With r2SCAN+rVV10, we obtain for K₃La₂AcS₆ (C2/m) a field gradient Vzz (La) of 5.28 ×10²¹ V/m², a field gradient's asymmetry (La) of 0.02, a quadrupole coupling size (La) of 26.3 MHz, a highest NQR line (La) of 5.64 MHz, a field gradient Vzz (Ac) of 16.3 ×10²¹ V/m² and a field gradient's asymmetry (Ac) of 0.03.

Calculations on Fr₂LiMoBr₆ (Fm3̄m) with r2SCAN+U+rVV10 yield a field gradient Vzz (Fr) of 0.012 ×10²¹ V/m², a field gradient's asymmetry (Fr) of 0.00, a field gradient Vzz (Li) of 0.00 ×10²¹ V/m², a field gradient Vzz (Mo) of -0.007 ×10²¹ V/m², a field gradient's asymmetry (Mo) of 0.00 and a quadrupole coupling size (Mo) of 0.0035 MHz.

Calculations on ReOBr₄ (I4/m) with r2SCAN+rVV10 yield a field gradient Vzz (Re) of -24.4 ×10²¹ V/m², a field gradient's asymmetry (Re) of 0.00, a quadrupole coupling size (Re) of 1144 MHz, a highest NQR line (Re) of 343 MHz, a field gradient Vzz (O) of 1.18 ×10²¹ V/m² and a field gradient's asymmetry (O) of 0.00.

With r²SCAN, we obtain for BaCu₃Zn₉ (C2/m) a field gradient Vzz (Ba) of 9.18 ×10²¹ V/m², a field gradient's asymmetry (Ba) of 0.15, a quadrupole coupling size (Ba) of 52.4 MHz and a highest NQR line (Ba) of 26.3 MHz.

Calculations on CaAl₂GeO₆ (C2/c) with r²SCAN yield a field gradient Vzz (Ca) of 4.11 ×10²¹ V/m², a field gradient's asymmetry (Ca) of 0.67, a quadrupole coupling size (Ca) of 4.05 MHz, a highest NQR line (Ca) of 0.826 MHz, a field gradient Vzz (Al) of -0.98 ×10²¹ V/m² and a field gradient's asymmetry (Al) of 0.35.

With r²SCAN, we obtain for LaAl(PO₄)₂ (P3̄) a field gradient Vzz (La) of -10.1 ×10²¹ V/m², a field gradient's asymmetry (La) of 0.00, a quadrupole coupling size (La) of 50.3 MHz, a highest NQR line (La) of 10.8 MHz, a field gradient Vzz (Al) of -0.32 ×10²¹ V/m² and a field gradient's asymmetry (Al) of 0.00.

With r2SCAN+rVV10, we obtain for Na6SnCl8 (Fm-3m) a field gradient Vzz (Na) of 0.099 ×10²¹ V/m², a field gradient's asymmetry (Na) of 0.64, a quadrupole coupling size (Na) of 0.248 MHz, a highest NQR line (Na) of 0.132 MHz and a field gradient Vzz (Sn) of 0.00 ×10²¹ V/m².

With r²SCAN, we obtain for LaAgSn (P63mc) a field gradient Vzz (Sn) of 3.09 ×10²¹ V/m² and a field gradient's asymmetry (Sn) of 0.00.